C6 Co8 In3 V12 in No. 225 by PBE → cell volume per atom 11.2 Å3/atom
As4 Bi2 Se1 Te8 in No. 8 by LDA → hole effective mass (harmonic mean over directions) 0.182 m0